Zn<sub>6</sub>S<sub>2</sub>Se<sub>3</sub>Te (space group P3m1) | HSE06@PBE | computed bandgap 1.2 eV
Ca2ZrTiO6 (space group P4/mmm) | HSE06 | computed bandgap 3.1 eV